Simulation summary

Q: What does RPBE//rev-vdW-DF2 give for the reaction Rh(chd)* + O* → Rh(cyclo[CH2CHCHCHCHCH])* + OH* on Rh(211) (chd: 1,3-cyclohexadiene) (remark: this method puts whole depositions too far uphill)?
A: The reaction energy (each species adsorbed separately) is -0.45 eV.

Q: What does rev-vdW-DF2 give for the elementary step SiHCl2* + * → SiCl2* + H* on CoSi2(111) with Si termination (remark: not checked against measurements)?
A: The reaction energy (each species adsorbed separately) is -0.17 eV.

Task: estimate the RPBE//rev-vdW-DF2 result for the reaction cyclo[CCCHCHCH]* → CCHCHCHC* on Sc/Si-terminated ScSi(010) (axes c < a < b) (remark: not checked against measurements).
Answer: reaction energy (each species adsorbed separately) 0.57 eV

Q: What does r²SCAN+rVV10 give for the etch step (*Ge)2GeCl2 → the surface without it + GeCl2(g) (GeCl2 leaving; once the site has reacted with 1 Cl2) on Ge(100) 2×1 with both atoms of every dimer bearing one Cl (1.28 nm² surface cell) (remark: not checked against measurements; includes the strain of a crowded layer)?
A: The reaction energy (to the adsorbed products, before desorption) is 0.66 eV.